According to LDA, a substitutional nickel impurity at the rhodium site in cubic PuRh$_{3}$ in Pm$\bar{3}$m, #221 (1 of 24 replaced) (remark: doubtful: the cells may be in different spin or electronic states, so their differences needn't come from the stated change) has a substitution energy E$_{sub}$ of -6.48 eV.